monoclinic GeSi2 (Cm, No. 8), neutral Si vacancy (site 8 of 8), germanium-rich, 36 atoms/cell / DFT (PBEsol) (remark: doubtful) / formation energy E_f: 2.7 eV